Within HSE06 hybrid DFT, Sb_i diffusion in zinc-blende ZnTe in F-43m (q=+1) is found to have a migration barrier for 3D diffusion of 0.70 eV.

Within r²SCAN on a learned potential's paths, Bi vacancy migration in tetragonal scheelite BiVO4 (ion charge: 3, path: the easiest) is found to have a diffusion barrier of 2.63 eV.

Within r2SCAN meta-GGA, C_i diffusion in rhombohedral LiTaO3 in R3c (q=-2) (remark: The lowest form's or the saddle's largest moves, in the smaller cell and then in HSE06, add up to over 0.8 Å, so HSE06's value is less sure) is found to have a migration barrier for 3D diffusion of 1.04 eV.

Zn_i diffusion in hexagonal Ba3ZnSb2O9 in P6_3/mmc (ion charge: 2, path: the easiest) was studied in r²SCAN on a learned potential's paths, where its diffusion barrier equals 0.33 eV.